{"compound": "NbMo₂Se₄Te₂", "system": "2D slab", "method": "OFR2", "density of states within about 0.4 eV of the Fermi level [states/eV per atom]": 0.496}